DFT (PBE) run on V₃ZrSi₄ (Pmm2, orthorhombic) finished: atomic volume = 14 Å3/atom